Simulation summary

La₁₃Zn₂ (P-1), Au_Zn, 1 in 4 by BLYP (remark: doubtful: it includes the strain energy of another functional's geometry) -> energy of substitution -0.81 eV
Rb2MnF5 (P4/mmm), Ni substituting for Mn, 1 in 4 by r2SCAN+rVV10 (remark: doubtful: the cell isn't fully relaxed) -> calculated largest energy gap near the Fermi level 0.895 eV, calculated energy of the lowest unoccupied state relative to the highest occupied state 0.000 eV
BiO₈SbSc₂ (Cmmm), (010) face, 3.5 Å film by SevenNet-l3i5 (machine-learned potential) -> surface formation energy 0.87 J m-2
AgBiFr₂I₆ (Fm-3m), Ge_Bi, 1 in 4 by r2SCAN+SOC (remark: doubtful: it includes the strain energy of another functional's geometry) -> energy of substitution 0.91 eV